DFT results

Cr3GaO (Pm-3m); SCAN; density of states N(E) averaged over approximately E_F ± 0.2 eV 0.681 states/eV per atom
Tl3AsO3 (R3m); PBEsol; lowest optical phonon frequency at Γ (imaginary shown as negative) 16.04 cm^-1; average high-frequency dielectric constant 7.838; n_avg (long-wavelength limit, mean over directions) 2.800